Sn3Se2Te (P-3m1), As substitutional on Te, 1 out of 4 | revTPSS (remark: doubtful: it includes the strain energy of another functional's geometry) | substitution energy: 0.63 eV
MoSSe, Cl substitutional on Se in a sheet, with 25% chlorine | BLYP (remark: doubtful) | E_vac − E_F: 3.84 eV